CuAu-I ordered InGaAs2 (P-4m2) (at 6 GPa) was studied in DFT-PBEsol, where its volume per atom equals 23.4 Å³/atom.